polar orthorhombic hafnia-structured ZrO2(210) covered by Al3Sc(111); r2SCAN+rVV10; spacing: 1.82 Å
Fd-3m LuRh2(110) deposited on P21/m HfSe3(001); r2SCAN+rVV10; shortest distance across: 2.54 Å; interface dipole: -0.70 eV
Fm-3m PtSn2(111)/I-42d MgSiAs2(100) Schottky contact; r2SCAN+rVV10 with HSE06 band edges (remark: this method failed a lab check: a barrier's change between two metals on one substrate); electron barrier: 1.02 eV; hole barrier: 0.73 eV
P63/mmc Zr(0001) deposited on F-43m GaSb(111)A; r2SCAN+rVV10 (remark: this method failed a lab check: work of separation); work of separation: 2.55 J/m²
NiSi2 contact to GaN(0001); DFT (r2SCAN); interface energy: 1.45 J/m²
Mg2SiO4(100) covered by Mo(110); r2SCAN+rVV10 (remark: this method failed a lab check: a work of adhesion's change between two substrates); work of separation: 1.12 J/m²; work of adhesion (at most twice the metal's surface energy): 1.12 J/m²; contact angle: 132 degrees
B-terminated TiB2(0001) covered by Pd(111); r2SCAN+rVV10 (remark: this method failed its lab check); work of separation: 4.51 J/m²; work of adhesion (at most twice the metal's surface energy): 3.78 J/m²; contact angle: 0 degrees
P63/mmc Zr2InN(0001)/P3121 GaAsO4(0001) Schottky contact; r2SCAN+rVV10 with HSE06 band edges (remark: this method failed a lab check: a barrier's change between two metals on one substrate); electron barrier: 0.65 eV; hole barrier: 4.66 eV